DFT results

monoclinic HfN6Ti4Zr (C2/m), uniaxially strained by +0.8% along [001]
functional: DFT-r2SCAN
longest distance from Zr to its first shell of neighbours: 2.248 Å
mean transverse strain: -0.184 %